DFT results

Q: What does harmonic transition-state theory on optB88-vdW//rev-vdW-DF2 give for the reaction HfCpNCl* + H* → HfCpN* + HCl* on Hf/N-terminated HfN(100) (remark: the same calculation in rev-vdW-DF2 missed its lab check on barriers; only an estimate, as no saddle converged; a reactant or product has no intact minimum)?
A: The log10 of the forward rate constant in s⁻¹ at 200 °C, per site at unit coverages is -26.7, the log10 of the forward rate constant in s⁻¹ at 300 °C, per site at unit coverages is -19.8 and the log10 of the forward rate constant in s⁻¹ at 400 °C, per site at unit coverages is -14.9.

Q: What does harmonic transition-state theory on optB88-vdW//rev-vdW-DF2 give for the reaction Al(CH2CHCH2)(N(CH3)2)2* → Al(CH2CHCH2)(N(CH3)2)* + N(CH3)2* on Al-terminated Ni2Al3(10-11) (remark: the same calculation in rev-vdW-DF2 missed its lab check on barriers)?
A: The log₁₀ of the forward rate constant k_f (s⁻¹) at 200 °C is 6.1, the log₁₀ of the forward rate constant k_f (s⁻¹) at 300 °C is 7.3, the log₁₀ of the forward rate constant k_f (s⁻¹) at 400 °C is 8.2, the common logarithm of the rate constant of the back reaction in s⁻¹ per site, at 300 °C and unit coverages is 1.3 and the log10 of the probability of reaction per surface impingement from the gas at 300 °C is 0.0.

Task: estimate the harmonic transition-state theory on RPBE//rev-vdW-DF2 result for the reaction NiCp(NO)* → Ni(Cp)* + NO* on Ni/Si-terminated NiSi(111) precovered with 4.3 I per nm² (A = 1.16 nm²) (remark: the layer rearranges into a higher form than its reference, and a lower one may exist; a lower path, on which other bonds change too, may exist; may be too fast, as any rise to the separated fragments isn't counted).
Answer: log₁₀ of the forward rate constant k_f (s⁻¹) at 200 °C 6.5, log₁₀ of the forward rate constant k_f (s⁻¹) at 300 °C 7.5, log₁₀ of the forward rate constant k_f (s⁻¹) at 400 °C 8.3 and log10 γ (reaction probability per gas-phase collision with the surface, no blocking by the layer, 300 °C) -11.0

Task: estimate the harmonic transition-state theory on rev-vdW-DF2 result for the reaction Sc(N(CH3)2)3* → Sc(N(CH3)2)2* + N(CH3)2* on Al/Sc-terminated Al3Sc(111) precovered with 10.3 H per nm² (A = 2.03 nm²) (remark: this method missed its lab check on clean surfaces' barriers; the surface itself rearranges; may be too fast, as any rise to the separated fragments isn't counted).
Answer: log₁₀ of the forward rate constant k_f (s⁻¹) at 200 °C 2.0, log₁₀ of the forward rate constant k_f (s⁻¹) at 300 °C 3.8 and log₁₀ of the forward rate constant k_f (s⁻¹) at 400 °C 5.1

Task: estimate the harmonic transition-state theory on rev-vdW-DF2 result for *SiF₂ → *SiF + *F over Ir(100) (remark: this method missed its lab check on barriers).
Answer: log₁₀ of the forward rate constant k_f (s⁻¹) at 200 °C 2.9, log₁₀ of the forward rate constant k_f (s⁻¹) at 300 °C 4.6, log₁₀ of the forward rate constant k_f (s⁻¹) at 400 °C 5.7, common logarithm of the rate constant of the back reaction in s⁻¹ per site, at 300 °C and unit coverages 7.5 and log10 of the probability of reaction per surface impingement from the gas at 300 °C 0.0

Task: estimate the harmonic transition-state theory on optB88-vdW//rev-vdW-DF2 result for Mo(acac)2 → Mo(CH₃C(O)CHC(CH₂)O)(acac) + H (all species adsorbed on Mo(111)) (acac: acetylacetonate) (remark: the same calculation in rev-vdW-DF2 missed its lab check on barriers).
Answer: log₁₀ of the forward rate constant k_f (s⁻¹) at 200 °C 6.7, log₁₀ of the forward rate constant k_f (s⁻¹) at 300 °C 7.9, log₁₀ of the forward rate constant k_f (s⁻¹) at 400 °C 8.7 and common logarithm of the rate constant of the back reaction in s⁻¹ per site, at 300 °C and unit coverages 4.5

Task: estimate the harmonic transition-state theory on RPBE//rev-vdW-DF2 result for decomposition of SiH₂Cl₂* to SiHCl₂* + H* on Ru/Si-terminated RuSi(110) in the CsCl structure type, preloaded with 7.2 Cl/nm² (A = 0.97 nm²) (remark: the layer rearranges into a higher form than its reference, and a lower one may exist; the surface itself rearranges; the reactant is unbound in this method, so this means little).
Answer: log₁₀ of the forward rate constant k_f (s⁻¹) at 200 °C 11.3, log₁₀ of the forward rate constant k_f (s⁻¹) at 300 °C 11.7 and log₁₀ of the forward rate constant k_f (s⁻¹) at 400 °C 11.9

Q: What does harmonic transition-state theory on RPBE//rev-vdW-DF2 give for the reaction Al(dmap)I2* → AlI2* + dmap* on Al-terminated NiAl(100) (dmap: 1-dimethylamino-2-propoxide) (remark: close to its periodic image, so may depend on the cell's size)?
A: The log₁₀ of the forward rate constant k_f (s⁻¹) at 200 °C is 7.3, the log₁₀ of the forward rate constant k_f (s⁻¹) at 300 °C is 8.4, the log₁₀ of the forward rate constant k_f (s⁻¹) at 400 °C is 9.1 and the log10 of the probability of reaction per surface impingement from the gas at 300 °C is -0.5.

Task: estimate the harmonic transition-state theory on rev-vdW-DF2 result for the reaction Ni(CH2CHCH2)(Cp)* → Ni(CH2CHCH2)* + (Cp)* on Ni-terminated δ-Ni2Si(100) (axes b < a < c) precovered with 3.8 Cl per nm² (A = 1.05 nm²) (remark: this method missed its lab check on clean surfaces' barriers; the layer rearranges into a higher form than its reference, and a lower one may exist; close to its periodic image, so may depend on the cell's size; DFT didn't follow the whole path; may be too fast, as any rise to the separated fragments isn't counted).
Answer: log₁₀ of the forward rate constant k_f (s⁻¹) at 200 °C 8.0, log₁₀ of the forward rate constant k_f (s⁻¹) at 300 °C 8.9, log₁₀ of the forward rate constant k_f (s⁻¹) at 400 °C 9.6 and log10 γ (reaction probability per gas-phase collision with the surface, no blocking by the layer, 300 °C) 0.0

Task: estimate the harmonic transition-state theory on RPBE//rev-vdW-DF2 result for the elementary step SiH₃CH₃* → SiH₂CH₃* + H* on the Si termination of tetragonal WSi₂(112) at 12.9 nm⁻² O precoverage (A = 1.24 nm²) (remark: the surface itself rearranges; may include a further rebuilding of the surface).
Answer: log₁₀ of the forward rate constant k_f (s⁻¹) at 200 °C -2.6, log₁₀ of the forward rate constant k_f (s⁻¹) at 300 °C 0.0, log₁₀ of the forward rate constant k_f (s⁻¹) at 400 °C 1.8, common logarithm of the rate constant of the back reaction in s⁻¹ per site, at 300 °C and unit coverages 1.2 and log10 γ (reaction probability per gas-phase collision with the surface, no blocking by the layer, 300 °C) -16.6

Q: What does harmonic transition-state theory on RPBE//rev-vdW-DF2 give for SiH₃N(CH₃)₂* → SiH₂N(CH₃)₂* + H* on TaSi₂(101̄2), Si-terminated, 3.9 N(CH₃)₂ nm⁻² precoverage (A = 1.53 nm²) (remark: an adsorbed state may be short-lived; it may split as it lands; the layer rearranges into a higher form than its reference, and a lower one may exist; no saddle, as the path falls straight to the products; may be too fast, as any rise to the separated fragments isn't counted; the reactant is unbound in this method, so this means little)?
A: The log₁₀ of the forward rate constant k_f (s⁻¹) at 200 °C is -0.8, the log₁₀ of the forward rate constant k_f (s⁻¹) at 300 °C is 1.0 and the log₁₀ of the forward rate constant k_f (s⁻¹) at 400 °C is 2.3.

Task: estimate the harmonic transition-state theory on optB88-vdW//rev-vdW-DF2 result for the reaction chd* → cyclo[CH2CHCHCHCHCH]* + H* on Ru(0001) precovered with 1.9 (Cp) per nm² (1.59 nm² cell, chd: 1,3-cyclohexadiene) (remark: the same calculation in rev-vdW-DF2 missed its lab check on clean surfaces' barriers; may be too fast, as any rise to the separated fragments isn't counted).
Answer: log₁₀ of the forward rate constant k_f (s⁻¹) at 200 °C 12.1, log₁₀ of the forward rate constant k_f (s⁻¹) at 300 °C 12.3 and log₁₀ of the forward rate constant k_f (s⁻¹) at 400 °C 12.4

Task: estimate the harmonic transition-state theory on optB88-vdW//rev-vdW-DF2 result for the reaction Co(acac)2* → Co(CH3C(O)CHC(CH2)O)(acac)* + H* on Si-terminated CoSi2(111) precovered with 5.4 Cl per nm² (1.49 nm² cell, acac: acetylacetonate) (remark: the same calculation in rev-vdW-DF2 missed its lab check on clean surfaces' barriers; may be too fast, as any rise to the separated fragments isn't counted).
Answer: log₁₀ of the forward rate constant k_f (s⁻¹) at 200 °C 3.3, log₁₀ of the forward rate constant k_f (s⁻¹) at 300 °C 4.7, log₁₀ of the forward rate constant k_f (s⁻¹) at 400 °C 5.7 and log10 γ (reaction probability per gas-phase collision with the surface, no blocking by the layer, 300 °C) 0.0

Task: estimate the harmonic transition-state theory on RPBE//rev-vdW-DF2 result for the reaction Ru(C2H4)F4* → RuF4* + C2H4* on Al/Ru-terminated RuAl(110) (remark: only an estimate, as no saddle converged).
Answer: log₁₀ of the forward rate constant k_f (s⁻¹) at 200 °C 7.9, log₁₀ of the forward rate constant k_f (s⁻¹) at 300 °C 8.9, log₁₀ of the forward rate constant k_f (s⁻¹) at 400 °C 9.6 and common logarithm of the rate constant of the back reaction in s⁻¹ per site, at 300 °C and unit coverages 6.3

Task: estimate the harmonic transition-state theory on r2SCAN+rVV10//rev-vdW-DF2 result for the reaction ZrF4* → ZrF3* + F* on Si-terminated ZrSi2(021) (axes c < a < b) (remark: the same calculation in rev-vdW-DF2 missed its lab check on barriers; an earlier saddle may be higher; only an estimate, as no saddle converged).
Answer: log₁₀ of the forward rate constant k_f (s⁻¹) at 200 °C 8.5, log₁₀ of the forward rate constant k_f (s⁻¹) at 300 °C 9.5, log₁₀ of the forward rate constant k_f (s⁻¹) at 400 °C 10.2, common logarithm of the rate constant of the back reaction in s⁻¹ per site, at 300 °C and unit coverages 7.1 and log10 of the probability of reaction per surface impingement from the gas at 300 °C 0.0

Task: estimate the harmonic transition-state theory on RPBE//rev-vdW-DF2 result for the reaction Ta(NH)I3* + H* → Ta(NH)I2* + HI* on N-terminated ε-TaN(10-11) (remark: a pose with a barely broken bond is lower; the barrier may be far too high, as the path may not begin at the reactant's lowest pose).
Answer: log10 of the forward rate constant in s⁻¹ at 200 °C, per site at unit coverages -16.1, log10 of the forward rate constant in s⁻¹ at 300 °C, per site at unit coverages -11.0 and log10 of the forward rate constant in s⁻¹ at 400 °C, per site at unit coverages -7.4

Task: estimate the harmonic transition-state theory on r2SCAN+rVV10//rev-vdW-DF2 result for the reaction AlI* → Al* + I* on Al-terminated Al3Ta(110) precovered with 17.2 Al per nm² (1.4 nm² cell) (remark: the same calculation in rev-vdW-DF2 missed its lab check on clean surfaces' barriers; the surface itself rearranges).
Answer: log₁₀ of the forward rate constant k_f (s⁻¹) at 200 °C 4.4, log₁₀ of the forward rate constant k_f (s⁻¹) at 300 °C 5.8, log₁₀ of the forward rate constant k_f (s⁻¹) at 400 °C 6.8, common logarithm of the rate constant of the back reaction in s⁻¹ per site, at 300 °C and unit coverages 7.6 and log10 of the probability of reaction per surface impingement from the gas at 300 °C 0.0

Task: estimate the harmonic transition-state theory on RPBE//rev-vdW-DF2 result for MoOI₄(ads) → MoOI₃(ads) + I(ads) on tetragonal MoSi₂(110) (Mo/Si termination).
Answer: log₁₀ of the forward rate constant k_f (s⁻¹) at 200 °C 10.9, log₁₀ of the forward rate constant k_f (s⁻¹) at 300 °C 11.2, log₁₀ of the forward rate constant k_f (s⁻¹) at 400 °C 11.4, common logarithm of the rate constant of the back reaction in s⁻¹ per site, at 300 °C and unit coverages 4.8 and log10 of the probability of reaction per surface impingement from the gas at 300 °C 0.0

Q: What does harmonic transition-state theory on r2SCAN+rVV10//rev-vdW-DF2 give for the reaction Rh(EtCp)(cod)* → Rh(cod)* + (EtCp)* on Rh(211) precovered with 11.2 H per nm² (1.78 nm² cell, cod: 1,5-cyclooctadiene) (remark: the same calculation in rev-vdW-DF2 missed its lab check on clean surfaces' barriers; an adsorbate's ring lies on the surface, and has nearly left its metal; the slab's lower magnetic state isn't used; may be too fast, as any rise to the separated fragments isn't counted)?
A: The log₁₀ of the forward rate constant k_f (s⁻¹) at 200 °C is 10.8, the log₁₀ of the forward rate constant k_f (s⁻¹) at 300 °C is 11.2 and the log₁₀ of the forward rate constant k_f (s⁻¹) at 400 °C is 11.5.

Task: estimate the harmonic transition-state theory on RPBE//rev-vdW-DF2 result for the dissociation of Si₃H₈* into SiH₃SiH₂SiH₂* and H* on the Si-terminated C54 TiSi₂(111) surface precovered with 5.9 I atoms/nm² (A = 1.36 nm²) (remark: it may split as it lands; the layer has a lower arrangement that the search missed; the layer rearranges into a higher form than its reference, and a lower one may exist; the reactant is unbound in this method, so this means little).
Answer: log₁₀ of the forward rate constant k_f (s⁻¹) at 200 °C 0.0, log₁₀ of the forward rate constant k_f (s⁻¹) at 300 °C 2.0 and log₁₀ of the forward rate constant k_f (s⁻¹) at 400 °C 3.3

Q: What does harmonic transition-state theory on rev-vdW-DF2 give for Si₃H₈* → SiH₃SiHSiH₃* + H* on Mo₃Si(110), Si-terminated, 3.7 PF₃ nm⁻² precoverage (A = 1.35 nm²) (remark: this method missed its lab check on clean surfaces' barriers; the layer rearranges into a higher form than its reference, and a lower one may exist; the barrier may be too high, as the path starts above the reactants' lowest state)?
A: The log₁₀ of the forward rate constant k_f (s⁻¹) at 200 °C is 4.6, the log₁₀ of the forward rate constant k_f (s⁻¹) at 300 °C is 6.1, the log₁₀ of the forward rate constant k_f (s⁻¹) at 400 °C is 7.2 and the common logarithm of the rate constant of the back reaction in s⁻¹ per site, at 300 °C and unit coverages is 4.0.

Task: estimate the harmonic transition-state theory on rev-vdW-DF2 result for the reaction AlCl4* → AlCl3* + Cl* on Al-terminated D023-ZrAl3(110) (remark: this method missed its lab check on barriers; no saddle was found on the path).
Answer: log₁₀ of the forward rate constant k_f (s⁻¹) at 200 °C 13.0, log₁₀ of the forward rate constant k_f (s⁻¹) at 300 °C 13.1, log₁₀ of the forward rate constant k_f (s⁻¹) at 400 °C 13.1 and common logarithm of the rate constant of the back reaction in s⁻¹ per site, at 300 °C and unit coverages 9.1

Q: What does harmonic transition-state theory on r2SCAN+rVV10//rev-vdW-DF2 give for the CHCHCHCHCCH + O → CHCCHCHCCH + OH reaction with all species adsorbed on W(110) (remark: the same calculation in rev-vdW-DF2 missed its lab check on barriers)?
A: The log10 of the forward rate constant in s⁻¹ at 200 °C, per site at unit coverages is -5.0, the log10 of the forward rate constant in s⁻¹ at 300 °C, per site at unit coverages is -1.8, the log10 of the forward rate constant in s⁻¹ at 400 °C, per site at unit coverages is 0.5 and the common logarithm of the rate constant of the back reaction in s⁻¹ per site, at 300 °C and unit coverages is -0.4.

Task: estimate the harmonic transition-state theory on RPBE//rev-vdW-DF2 result for the reaction Ir(cyclo[CCHCHCHCH])* → Ir* + cyclo[CCHCHCHCH]* on Si-terminated IrSi(011) (axes b < a < c) precovered with 15.3 Si per nm² (A = 1.57 nm²) (remark: an adsorbed state may be short-lived; the saddle has no imaginary mode on a rigid slab; the layer is metastable).
Answer: log₁₀ of the forward rate constant k_f (s⁻¹) at 200 °C 1.0, log₁₀ of the forward rate constant k_f (s⁻¹) at 300 °C 3.1 and log₁₀ of the forward rate constant k_f (s⁻¹) at 400 °C 4.6